| Crystal | Symmetry | Case | Theory | Remark | Average distance between the defect S atom and 3 neighboring O atoms [Å] | Total magnetic moment (spin contribution) [μ_B] |
|---|---|---|---|---|---|---|
| monoclinic hafnium oxide | P2_1/c | sulfur on the oxygen site adjacent to calcium on the hafnium site (SO–CaHf), q = +4, 3-coordinate O site, point group C1 | r²SCAN | the structure may be metastable in r2SCAN | 1.562 | 0 |